* Y2Fe3Al in P63/mmc, #194, neutral V_{Al}, pure-element reservoirs, 36-atom supercell: GGA-PBEsol formation enthalpy 3.0 eV
* MgYAu2 in Fm-3m, Cd substituting for Mg, 1 in 8: r²SCAN electronic DOS in a window of about ±0.4 eV centered on the Fermi energy 0.497 states/eV per atom
* In2Te in P-3m1, #164, Bi_{Te}, 1 out of 9: r²SCAN lattice constant a 4.394 Å, unit cell dimension c 5.519 Å, average bond length at the dopant site (6 nearest neighbors) 3.122 Å, ΔV/V (per-atom volumes) -0.944 %
* Cu3AgSn2S4Se2 in P1, #1: r²SCAN average volume per atom 22 Å³ per atom
* Pt2Al in Pnma, #62, (100) surface, film 8.1 angstroms in thickness: r²SCAN surface energy per unit area 2.0 J/m2
* Hägg carbide (Fe5C2), (001) surface, film 4.9 angstroms in thickness: HSE electronic DOS in a window of about ±0.2 eV centered on the Fermi energy 0.209 states/eV per atom, spin polarization near the Fermi level 1.42 %, largest on-site spin moment 2.933 μB
* AgInSeTe in Cc, #9, (010) surface, film 4.4 angstroms in thickness: HSE surface energy per unit area 0.2 J/m2
* Fe2PdAl2B2 in Cmmm, #65, (100) surface, film 7.2 angstroms in thickness: r2SCAN+rVV10 E_vac − EF 4.5 eV